DFT results

Formula & System & Method & Remark & Result \\
\hline
reduced-density amorphous InGaZnO4 (ρ = 5.24 g cm⁻³) & O atom (bonded to 1 In and 2 Zn; to 2 In and 2 Zn without the defect; 3.13 Å from the defect) at an O vacancy holding two H (charge 0; as two H on metals; the missing O was bonded to 1 In, 1 Ga and 1 Zn; nearest metals Ga at 1.7 Å, Zn at 1.8 Å, In at 2.7 Å, Zn at 2.8 Å and In at 3.5 Å) & r2SCAN meta-GGA & such values missed their lab check; a learned potential made the glass & ¹⁷O NMR quadrupolar coupling parameter C_Q 3.89 MHz; electric-field-gradient (EFG) asymmetry η 0.68 \\
a-In–Ga–Zn–O with cation ratio In:Ga:Zn = 2:1:1 & O atom (bonded to 1 In and 2 Ga; 2.73 Å from the defect) at interstitial H (charge +1; as a hydroxyl; nearest metals In at 2.6 Å, Ga at 2.6 Å, In at 2.6 Å, Ga at 2.6 Å and In at 2.9 Å) & HSE06 on r2SCAN geometries & such values missed their lab check; a learned potential made the glass; includes a lasting rearrangement of the glass & ¹⁷O NMR quadrupolar coupling parameter C_Q 5.44 MHz \\
amorphous In-Ga-Zn oxide (In:Ga:Zn = 3:1:2) & O atom (bonded to 1 In, 1 Ga and 2 Zn; 2.79 Å from the defect) at interstitial H (charge +1; as a hydroxyl; nearest metals Zn at 2.3 Å, Zn at 2.3 Å, In at 2.6 Å, In at 2.9 Å and In at 3.0 Å) & LAK on r2SCAN geometries & such values missed their lab check; a learned potential made the glass & ¹⁷O NMR quadrupolar coupling parameter C_Q -2.42 MHz \\
amorphous In-Zn oxide (In:Zn = 1:3) & O atom (bonded to 1 In and 3 Zn; 3.96 Å from the defect) at an O vacancy holding two H (charge 0; as two H on metals; the missing O was bonded to 3 In and 1 Zn; nearest metals In at 2.1 Å, Zn at 2.1 Å, In at 2.2 Å, In at 2.6 Å and Zn at 2.9 Å) & HSE06 on r2SCAN geometries & such values missed their lab check; a learned potential made the glass & ¹⁷O NMR quadrupolar coupling parameter C_Q -2.63 MHz \\
amorphous In-Ga oxide (In:Ga = 2:1) & O atom (bonded to 2 In and 2 Ga; 3.39 Å from the defect) at an O vacancy (charge 0; the missing O was bonded to 2 In and 1 Ga; nearest metals In at 1.5 Å, In at 1.8 Å, Ga at 1.9 Å, Ga at 3.5 Å and In at 3.6 Å) & LAK on r2SCAN geometries & such values missed their lab check; a learned potential made the glass; the sign means little, as η is near 1 & ¹⁷O NMR quadrupolar coupling parameter C_Q -2.84 MHz \\
a-In–Ga–Zn–O with cation ratio In:Ga:Zn = 4:2:3 & O atom (bonded to 1 In and 2 Ga at 1.84 to 2.20 Å), undefected host, quenched structure no. 3 & HSE06 on r2SCAN geometries & such values missed their lab check; a learned potential made the glass & ¹⁷O NMR quadrupolar coupling parameter C_Q 5.17 MHz \\
a-In–Ga–Zn–O with cation ratio In:Ga:Zn = 1:1:2 & O atom (bonded to 1 Ga and 2 Zn; 2.85 Å from the defect) at an O vacancy holding two H (charge +2; as one H on metal and a hydroxyl; the missing O was bonded to 1 In and 3 Zn; nearest metals Zn at 2.0 Å, Zn at 2.0 Å, In at 2.1 Å, Zn at 2.4 Å and Zn at 3.6 Å) & r2SCAN meta-GGA & such values missed their lab check; a learned potential made the glass & ¹⁷O NMR quadrupolar coupling parameter C_Q 5.39 MHz; electric-field-gradient (EFG) asymmetry η 0.33 \\
amorphous In-Ga-Zn oxide (In:Ga:Zn = 3:2:1) & O atom (bonded to 2 In and 2 Ga; 3.22 Å from the defect) at an O vacancy (charge 0; the missing O was bonded to 2 In and 1 Ga; nearest metals In at 1.8 Å, In at 2.3 Å, Ga at 2.6 Å, Ga at 3.0 Å and Ga at 3.3 Å) & r2SCAN meta-GGA & such values missed their lab check; a learned potential made the glass; it may ionize in a larger cell & ¹⁷O NMR quadrupolar coupling parameter C_Q -2.68 MHz; electric-field-gradient (EFG) asymmetry η 0.77 \\
amorphous ternary oxide containing indium and gallium in a mole ratio of 1 to 1 & O atom (bonded to 3 Ga at 1.82 to 1.93 Å), undefected host, quenched structure no. 1 & r2SCAN with semicore states & such values missed their lab check; a learned potential made the glass & ¹⁷O NMR quadrupolar coupling parameter C_Q 5.28 MHz \\
a-In–Ga–Zn–O with cation ratio In:Ga:Zn = 1:3:2 & O atom (bonded to 2 Ga and 1 Zn at 1.82 to 2.02 Å), undefected host, quenched structure no. 2 & r2SCAN with semicore states & such values missed their lab check; a learned potential made the glass & ¹⁷O NMR quadrupolar coupling parameter C_Q 4.72 MHz \\
a-In–Ga–Zn–O with cation ratio In:Ga:Zn = 3:1:1 & O atom (bonded to 1 In, 1 Ga and 1 Zn; 3.38 Å from the defect) at an O vacancy (charge 0; the missing O was bonded to 1 In and 3 Zn; nearest metals In at 1.2 Å, Zn at 2.0 Å, Zn at 2.4 Å, Zn at 2.8 Å and Zn at 3.3 Å) & r2SCAN meta-GGA & such values missed their lab check; a learned potential made the glass & ¹⁷O NMR quadrupolar coupling parameter C_Q 4.43 MHz; electric-field-gradient (EFG) asymmetry η 0.63 \\
a-In–Ga–Zn–O with cation ratio In:Ga:Zn = 5:1:3 & O atom (bonded to 2 In, 1 Ga and 1 Zn; 3.03 Å from the defect) at an O vacancy (charge 0; the missing O was bonded to 2 In, 1 Ga and 1 Zn; nearest metals Ga at 1.7 Å, Zn at 1.7 Å, In at 2.5 Å, In at 3.0 Å and Ga at 3.5 Å) & LAK on r2SCAN geometries & such values missed their lab check; a learned potential made the glass & ¹⁷O NMR quadrupolar coupling parameter C_Q 1.71 MHz \\